Formula  System  Method  Remark  Shortest bond length W-C [Å]  Longest bond length W-C [Å]  Shortest bond length W-Cu (to the surface) [Å]  Longest bond length W-Cu (to the surface) [Å]  Height above the adsorbate-free surface's top heavy atom [Å]
bare (111)-oriented copper surface  W atom (in C5O5W; bonded to 5 C, and to 2 Cu of the surface) of the adsorbed product of the step W(CO)6 → W(CO)5* + CO*, coverage 1.14 per nm²  r2SCAN+rVV10  the product may have lower forms  1.99  2.06  2.67  2.68  2.3